DFT results

Calculations on an In atom (bonded to 6 O; 3.77 Å from the defect) at an O vacancy holding two H (charge +2; as one H on metal and a hydroxyl; the missing O was bonded to 1 In and 2 Ga; nearest metals Ga at 2.0 Å, Ga at 2.1 Å, In at 2.4 Å, In at 3.0 Å and Ga at 3.7 Å) in amorphous In-Ga-O with In:Ga = 2:1 with r2SCAN (remark: not checked against measurements; a learned potential made the glass; without the cell's charged background, about 0.2 eV higher per unit of positive charge; with the core hole its sign may differ) yield a ΔE_B(In 1s, initial state) with respect to the pristine-film In average of 0.72 eV and an initial-state indium 1s core-electron binding energy minus that of the same atom without the defect of 0.14 eV.